[DFT (r2SCAN)] Zr6CoIn2 (P-62m): formation energy = -0.30 eV per atom
[r²SCAN+rVV10] LiAlF4 (Cmmm, no. 65): formation energy = -3.66 eV per atom
[DFT-LDA] Zr4PSI4 (P2/m, no. 10): formation energy = -1.28 eV per atom
[r²SCAN+rVV10] La3AlO (Pm-3m, no. 221): formation energy = -1.49 eV per atom
[DFT (r2SCAN)] Ba2HfSi2O8 (P4bm, no. 100): formation energy = -3.35 eV per atom
[DFT (r2SCAN)] Rb3CrN3 (Cmcm): formation energy = -0.30 eV per atom
[r²SCAN+rVV10] KSrTiNbO6 (F-43m): formation energy = -3.16 eV per atom
[DFT (r2SCAN)] CaMn5As4 (C2/m, no. 12): formation energy = -0.64 eV per atom